At the r2SCAN ΔSCF on r2SCAN+rVV10 geometries level, an O atom (in C9H21HfO3; bonded to C and Hf; accepting an H bond from O; one of 3 alike) of the adsorbed product of the step O-H* + Hf(OiPr)4 → O-Hf(OiPr)3* + iPrOH on α-cristobalite SiO2(101) with 4.9 single silanols per nm² (coverage 0.61 per nm²) (remark: not checked against measurements; the product may have lower forms) shows a core-level O 1s binding-energy shift (relative to O bonded to C and Hf in gaseous Hf(OiPr)4) of 0.27 eV, an initial-state part of the O 1s shift (relative to O bonded to C and Hf in gaseous Hf(OiPr)4) of 0.90 eV and a final-state (screening) part of the O 1s shift (relative to O bonded to C and Hf in gaseous Hf(OiPr)4) of -0.63 eV.